Calculations on Pt at the Zr position (PtZr) in monoclinic ZrO2 (charge +2, spin 1, about C1 symmetry, nucleus: Zr with 7 O at 2.06 to 2.26 Å, 4.33 Å from the atom with the most spin) with PBEsol on HSE06 geometries (remark: not checked against measurements; a lower, rearranged state exists) yield a quadrupole interaction constant eQV_zz/h for zirconium-91 of -28.0 MHz.